* Ca$_{2}$Pd$_{3}$Si (space group R$\bar{3}$m, rhombohedral), +1% (11$\bar{2}$0) biaxial strain: PET-OMat-S (machine-learned potential) wavenumber of the lowest-lying optical phonon at the Brillouin zone centre (negative if imaginary) 80.94 1/cm
* AcCuTeO$_{6}$ (space group P312, trigonal), under +2.4% shear between [11$\bar{2}$0] and [0001]: mBEEF total magnetic moment per atom 0.22 μB per atom
* ordered Mo$_{0.5}$W$_{1.5}$Ta (space group P4/mmm, tetragonal): DFT-PBEsol (remark: without LO-TO splitting) highest-frequency Γ mode without LO–TO splitting 255 1/cm
* BaPbSSe (space group R3m): DFT-HSE06 E$_{form}$ -1.42 eV/atom